Computed values

Within DFT (PBEsol), a (111)-oriented surface of cubic scandium indium oxide Sc6In2O in Fm-3m (10.3 Å thick film) is found to have a γ_surf of 1.38 J m⁻². Within DFT (PBEsol), the (10-11) surface of Cu in R-3m (10.8 Å film) is found to have a γ_surf of 1.71 J m⁻². Measurements on Cu (Fm-3m) find a mean surface energy of 1.75 J/m² (in ultra high vacuum or helium). A (100)-oriented surface of tetragonal B2CCeRh2 in I4/mmm (7.6 Å thick film) was studied in PET-OMat-S (machine-learned potential), where its γ_surf equals 1.77 J m⁻². A (001)-oriented surface of tetragonal Fe-Pt compound FePt2 in I41/amd (11.5 Å thick film) was studied in MEAM (force field), where its γ_surf equals 2.69 J m⁻².